First-principles data

ordered Sn0.25Ge0.75Se in #6, -2.4% uniaxial deformation along [010]
functional: rev-vdW-DF2
harmonic mean of the directional hole effective masses: 0.323 mₑ
strain energy per atom: 2.327 meV/atom
uniaxial stress (tension positive): -1.248 GPa

Ta in #225
functional: DFT (PBEsol)
mass density: 16.50 g/cc
mean nearest-neighbour distance: 2.953 Å
cell parameter a: 4.176 Å
minimum Ta–neighbor distance d_min: 2.953 Å
measured: Ta (Im-3m): density 16600 kg/m³ (at STP)

YNi2Si2 in #139, biaxial ε∥ = +2.25%, (001) plane
functional: DFT (PBEsol)
strain perpendicular to the (001) plane: -1.985 %

GaAl5P2Sb4 in #8, +1.5% uniaxial deformation along [010]
functional: PET-OMat-S (machine-learned potential)
strain energy per atom: 1.517 meV/atom
uniaxial stress (tension positive): 1.213 GPa

InScPI in #99
functional: rev-vdW-DF2
DOS within ~0.2 eV of EF: 0.100 states/eV per atom

W2Mo8Ru4Co in P42/mnm
functional: DFT (PBE)
V/N: 15 Å^3/atom

HfW in #221, biaxial ε∥ = +2.4%, (110) plane
functional: PET-OMAD-S (machine-learned potential)
strain energy per atom: 10.10 meV/atom
direction-averaged in-plane stress σip (positive for tension): 3.719 GPa

BaCo2O3 in #65
functional: PBE+U
net magnetization: 0.0 μB/atom

rutile TiO2
functional: DFT (PBE)
E_f: -3.0 eV atom⁻¹
measured: formation enthalpy -912 kJ/mol (rutile, 298 K)

Sc2GaN3 in P-3m1, +0.5% biaxial strain in the (0001) plane
functional: HSE06 hybrid DFT
calculated lowest direct bandgap: 3.241 eV

rock-salt LaSb in Fm-3m, -1% biaxial strain in the (001) plane
functional: PET-OMat-S (machine-learned potential)
lowest Γ-point phonon frequency excluding acoustic modes (imaginary reported as negative): 103.7 cm^-1

Y2PbSnO6 in R32
functional: MACE-MPA-0+D3(BJ) (machine-learned potential)
E_f: -2.5 eV atom⁻¹

BC2N in #17, biaxially strained by -2.4% in the (010) plane, cell otherwise fixed
functional: DFT (PBEsol)
strain energy per atom: 23.19 meV/atom
direction-averaged in-plane stress σip (positive for tension): -27.31 GPa

RuW7 in #229
functional: SevenNet-l3i5 (machine-learned potential)
lowest Γ-point phonon frequency excluding acoustic modes (imaginary reported as negative): 102.4 cm^-1

InGaSTe in #31, +3% strain along the [100] axis, no transverse cell relaxation
functional: DFT (PBEsol)
calculated lowest direct bandgap: 0.834 eV

V2ZrTiN4 in #25
functional: PET-OMat-S (machine-learned potential)
E_f: -1.4 eV atom⁻¹

HfSnO4 in #65, +2% uniaxial deformation along [100]
functional: rev-vdW-DF2
calculated energy band gap: 2.0 eV

ZrW2TiSi4 in #25, biaxial ε∥ = +1%, (100) plane
functional: DFT-LDA
V/N: 15 Å^3/atom

ordered Ga0.5Al0.5As in #160, lattice parameters set to GaAlP2 values
functional: DFT (PBEsol)
incompressibility: 109 GPa

V2O4Se in #12, pressurized to 6 GPa
functional: DFT-LDA
V/N: 16 Å^3/atom

Ti2Nb4Fe7 in #166
functional: DFT (PBE)
net magnetization: 0.7 μB/atom

La2CrFeO6 in Fm-3m
functional: DFT (PBE)
remark: not the ground state
V/N: 12 Å^3/atom

Ag in #225
functional: r2SCAN meta-GGA
Fermi-surface average of vF: 14.67 10⁵ m/s

SiO2 in #74, biaxial ε∥ = +0.8%, (100) plane
functional: CHGNet 0.3.0 (machine-learned potential)
lowest Γ-point phonon frequency excluding acoustic modes (imaginary reported as negative): 43.13 cm^-1